Simulation summary

compound	space group	case	measured	theory	remark	ΔE_f [eV atom⁻¹]
MoNi5O8	C2/m, monoclinic	-	-	PBE+U	-	-1.42
HfMo4NbRu2	P4/mmm, tetragonal	-	-	rSCAN	doubtful: it includes the strain energy of another functional's geometry	0.09
lanthanum titanium trioxide	P3m1, trigonal	-	-	MACE-MPA-0 (machine-learned potential)	-	-3.05
Al3LaMg2	P6/mmm, hexagonal	-	-	DFT (PBE)	doubtful: it includes the strain energy of another functional's geometry	-0.19
InGaAl2O6	R3	-	-	DFT (PBE)	-	-2.30
HfN3NbTa	Amm2, orthorhombic	-	-	SevenNet-0 (machine-learned potential)	-	-1.17
disodium tellurate	Fddd, orthorhombic	-	Na2TeO4 (phase not stated): formation enthalpy -313 kcal/mol (298 K)	DFT (PBEsol)	doubtful: it includes the strain energy of another functional's geometry	-1.40
AuSbSe2	P3m1, trigonal	-	-	BLYP	-	-0.06
bismuth antimonide	P2_1/m, monoclinic	-	-	r²SCAN+rVV10	doubtful: it includes the strain energy of another functional's geometry	0.01
GeSe4Sn	-	nanosheet	-	DFT-LDA	doubtful: it includes the strain energy of another functional's geometry	-0.16
N8Ta5V3	Fmm2, orthorhombic	-	-	DFT (PBE)	-	-1.12
Ge4SSe7	P3m1, trigonal	-	-	rev-vdW-DF2	-	-0.15
Au2Ta2P3Cl3	Amm2	-	-	SCAN	doubtful: it includes the strain energy of another functional's geometry	-0.43
Ni3Ag3Bi2	Pm	-	-	PET-OMat-S (machine-learned potential)	-	0.19
potassium hexabromostannate(IV)	P4/mnc, tetragonal	-	K2SnBr6 (phase not stated): formation enthalpy -1218 kJ/mol, or -1.4026 eV/atom (298 K)	DFT (PBE)	-	-1.28
CaO6SrTi2	P4/mmm, tetragonal	-	-	TPSS	doubtful: it includes the strain energy of another functional's geometry	-3.20